formula, symmetry, functional, calculated VBM–CBM gap [eV]
ordered PbSe0.375Te0.25S0.375, P2/m, LAK, 0.95